| crystal | symmetry | functional | per-atom electron population of the occupied F(2p) states | normalized first moment of the occupied F 2p projected density of states about the VBM [eV] |
|---|---|---|---|---|
| HSO₃F (fluorosulfonic acid) | P2₁2₁2₁, No. 19 | r²SCAN+rVV10 | 5.4 | -4.39 |